Calculated properties

Q: What does HSE12 give for Se replacing I (Se_I) in a sheet of I2S2Zr (sublattice concentration 1/12)?
A: The electron affinity is 5.17 eV.

Experiment gives KTa0.5Nb0.5O3 (alloy) a band gap of 3.6 eV.
Q: What does HSE06 give for monoclinic potassium tantalum niobium oxide K2TaNbO6 (space group Cm)?
A: The calculated largest gap near E_F is 3.550 eV and the calculated electronic gap between occupied and empty levels is 3.550 eV.

Q: What does r2SCAN give for a 2D sheet of monoclinic Br2OY2 (space group C2/m) (thickness 1 layer)?
A: The valence band maximum below the vacuum level is 4.33 eV.

Task: estimate the PET-OMAD-S (machine-learned potential) result for tetragonal Hf-Zr-Pd compound Hf3ZrPd2 (space group P4mm).
Answer: atomic volume 19.0 Å^3/atom

Task: estimate the r2SCAN result for the (001) surface of Np (space group Pnma) (5.9 Å film).
Answer: work function 2.81 eV

Task: estimate the revTPSS result for orthorhombic Mg-Pt-Bi compound Mg8Pt2Bi3 (space group Cmmm).
Answer: density of states within about 0.4 eV of the Fermi energy 0.304 states/eV per atom

Task: estimate the BEEF-vdW result for MnRh6In5 (space group Cmmm).
Answer: magnetization M 0.38 Bohr magnetons per atom

Task: estimate the HSE06 result for a neutral vanadium interstitial in trigonal barium indium vanadium fluoride BaInVF6 (space group P3m1) (supercell size: 27 atoms).
Answer: calculated largest gap near E_F 1.831 eV, calculated electronic gap between occupied and empty levels 0.164 eV, M_tot per cell 11 μ_B and largest local spin magnetic moment μ_spin 2.332 μ_B

Q: What does mBEEF give for the (010) face of monoclinic magnesium cadmium zinc telluride MgCdZnTe3 (space group Cm) (4.5-Å-thick slab)?
A: The calculated minimum vertical band gap is 2.774 eV.

Task: estimate the r2SCAN result for the (001) face of tetragonal Ca-Y compound Ca3Y (space group P4/nmm) (21.5-Å-thick slab).
Answer: mean nearest-neighbor separation 3.749 angstrom, slab thickness d between the centres of the outermost atoms 18.44 angstrom and smallest interatomic separation 3.482 angstrom

Q: What does HSEsol give for the (100) face of orthorhombic magnesium zinc oxide Mg2ZnO3 (space group Cmc21) (4.9-Å-thick slab)?
A: The calculated energy band gap is 3.77 eV.

Task: estimate the MACE-MPA-0 (machine-learned potential) result for rhombohedral OS7Sn4 (space group R3m).
Answer: G_Hill 27.06 GPa, Hill-averaged Young's modulus 68.36 GPa, maximum phonon frequency at Γ (simulation cell) 359.8 cm-1, ΔH_mix relative to SnS2 (Fd-3m) and SnO2 (Fd-3m) 32.20 meV atom⁻¹, Poisson's ratio (Hill) 0.263 and longitudinal sound velocity v_l (polycrystalline) 4.418 km s⁻¹

Task: estimate the r2SCAN result for the (110) face of cubic barium arsenide Ba2As (space group Fm-3m) (8.2-Å-thick slab).
Answer: calculated energy band gap 0.00 eV

Q: What does r2SCAN give for tetragonal barium copper bismuth oxide Ba2Cu3BiO6 (space group P4/mmm)?
A: The density of states within about 0.4 eV of the Fermi energy is 0.411 states/eV per atom.

Q: What does LDA give for the (311) surface of CaF2 (space group Fm-3m) (9.8 Å film)?
A: The electron affinity is 1.83 eV.

Task: estimate the PBEsol result for monoclinic strontium calcium magnesium oxide SrCaMg4O6 (space group C2/m).
Answer: relative permittivity ε_r (electronic contribution, averaged over directions) 3.560 and direction-averaged n(0) 1.887

Task: estimate the MACE-MPA-0 (machine-learned potential) result for HfZrIr4 (space group F-43m).
Answer: G_Hill 84.79 GPa, Hill-averaged Young's modulus 228.2 GPa, c11 342.3 GPa, c12 198.1 GPa, c44 94.51 GPa and maximum phonon frequency at Γ (simulation cell) 255.0 cm-1

Q: What does PBEsol give for the (100) face of tetragonal scandium nickel phosphide ScNi2P2 (space group I4/mmm) (7.4-Å-thick slab)?
A: The work function is 4.33 eV.

Q: What does r2SCAN give for the (110) face of tetragonal Pt-Pd compound Pt5Pd (space group P4/mmm) (3.9-Å-thick slab)?
A: The surface energy σ is 2.04 J/m^2.

Q: What does TM give for the (10-11) face of rhombohedral Au-Sn compound Au2Sn3 (space group R-3c) (11.7-Å-thick slab) (remark: doubtful: it includes the strain energy of another functional's geometry)?
A: The surface energy σ is 0.56 J/m^2.

Task: estimate the HSE06 result for a neutral La monovacancy (V_La) (14-fold site) in tetragonal La-Al-Sn compound La5Al2Sn (space group I4/mcm) (supercell size: 32 atoms).
Answer: density of states within about 0.4 eV of the Fermi energy 0.793 states/eV per atom

Task: estimate the r2SCAN result for a neutral Ni-on-La antisite in LaZrNi2Ge2 (space group P-3m1) (24-atom cell).
Answer: density of states within about 0.4 eV of the Fermi energy 0.502 states/eV per atom

Task: estimate the r2SCAN+SOC result for a neutral Al-on-Cu antisite in Hf3RhCu2Al3 (space group P31m) (54-atom cell, from the pure elements) (remark: doubtful: it includes the strain energy of another functional's geometry).
Answer: defect formation energy -0.38 eV

Q: What does HSE06 give for the (10-10) face of rhombohedral cesium calcium iodide CsCaI3 (space group R-3c) (7.5-Å-thick slab)?
A: The calculated minimum vertical band gap is 4.549 eV.

Q: What does r2SCAN give for RbAgH2Br4 (space group I222)?
A: The a-axis length is 6.306 angstrom, the lattice parameter b is 8.098 angstrom and the c-axis length is 8.778 angstrom.

Task: estimate the TASK result for a (010) film of SrWO4 (about 12 Å thick (on the ordered crystal's own axes), with S for the outermost O).
Answer: valence band maximum below the vacuum level 6.70 eV

Q: What does PET-OMat-S (machine-learned potential) give for CaMg2Cu4 (space group I4/mmm) (remark: without LO-TO splitting)?
A: The highest phonon wavenumber at q = 0 (without LO–TO splitting) is 394 cm-1.

Q: What does LDA give for the (10-10) face of hexagonal gallium aluminum carbide GaAl2C (space group P63/mmc) (10.6-Å-thick slab) (remark: doubtful: it includes the strain energy of another functional's geometry)?
A: The surface energy σ is 1.57 J/m^2.

Q: What does GAM give for a neutral Se monovacancy (V_Se) (site 1 of 7) in monoclinic Pb6Se7Sn2Te (space group Pm) (relative to the pure elements, supercell of 32 atoms) (remark: doubtful: it includes the strain energy of another functional's geometry)?
A: The defect formation energy is 1.76 eV.

Task: estimate the r2SCAN result for a neutral Al monovacancy (V_Al) (site 4 of 4) in monoclinic yttrium scandium aluminum nitride YSc3Al4N8 (space group Cm) (relative to the pure elements, supercell of 48 atoms).
Answer: defect formation energy 7.71 eV

Q: What does r2SCAN give for Pt replacing Ni (Pt_Ni) in tetragonal Sc-Ni-Au compound Sc3NiAu2 (space group P4/mmm) (sublattice concentration 1/4)?
A: The substitution energy is -1.80 eV.

Q: What does PBEsol+D3(BJ) give for the (010) face of monoclinic Cs2HPbSb (space group P21/m) (13.9-Å-thick slab)?
A: The electron affinity is 2.17 eV.